Computed values

GGA-PBE predicts that CrMnTi in P4$_{1}$22 has a density of 6.58 g/cm³, an energy above competing phases of -6 meV/atom, a cohesive energy of 4.63 eV/atom and a states at Fermi level of 1.00 per eV per atom.
GGA-PBE predicts that ThCo2Ge2 in I4/mmm has an energy of formation of -0.61 eV per atom.
PBE0 predicts that Ba$_{4}$Bi$_{3}$F$_{17}$ in R$\bar{3}$ has a calculated band gap of 7.33 eV.
r²SCAN predicts that As$_{2}$KNi$_{5}$Ti in P4/mmm has a bulk modulus of 74 GPa.